DFT results

Calculations on LiVRhTl in F-43m, cubic with vdW-DF-C09 yield a formation energy of 0.0 eV per atom.
Calculations on Rh2Pt2Ni3Al7 in P4/mmm, tetragonal with r²SCAN+rVV10 yield a formation energy of -0.9 eV per atom.